Calculated properties

Task: estimate the DFT-LDA result for the rock-salt phase of Al0.67Sc0.33N containing 2.08 at.% Zn (cation basis) and 2.08 at.% O (anion basis) (0 GPa, Al31Sc16ZnN47O quasirandom supercell, single configuration) (remark: the same calculation in r2SCAN+rVV10 missed its lab check).
Answer: energy difference from the wurtzite phase, E − E_wurtzite 13.1 meV per formula unit

Task: estimate the rev-vdW-DF2//r2SCAN+rVV10 result for Ti(OMe)4 adsorbed on bare monoclinic HfO2(-111) (undissociated, 0.76 molecules/nm²) (remark: not checked against measurements; counts from the monomer, though the vapour can be largely dimers).
Answer: binding energy to the surface (negative if bound) -3.22 eV

Task: estimate the GGA-PBEsol result for perovskite SrHfO3 with 1 Bi and 1 K for Sr per 8 formula units (lowest-energy config. found, stress = 0, SG Pm, pseudocubic a ≤ b ≤ c, single domain, 0 K, const. strain) (remark: the same calculation in r2SCAN+rVV10 missed its lab check; the cell is polar, so this may be a frozen ferroelectric's response).
Answer: lowest principal static k-value 35.3, principal static dielectric constant ε2 (ε1 ≤ ε2 ≤ ε3) 44.3 and static dielectric constant εs (largest principal component) 48.7

Task: estimate the r²SCAN result for a substrate-free layer, 0.87 nm thick, parallel to the (111) plane of orthorhombic titanium disilicide in Fddd, No. 70 (a the shortest and c the longest lattice parameter, 14-atomic-layer film, Si-terminated top and bottom by a cut 0.28 Å above the next Si layer, F coverage of 4.4 atoms/nm² as an ordered layer on the top face, temperature 300 K, transport direction [1-10]) (remark: not checked against measurements).
Answer: ballistic conductance per unit width at E − EF = -0.2 eV 3.62 G₀/nm, ballistic conductance per unit width at E − EF = -0.1 eV 3.90 G₀/nm, ballistic conductance per unit width at E − EF = +0.1 eV 3.74 G₀/nm and ballistic conductance per unit width at E − EF = +0.2 eV 2.95 G₀/nm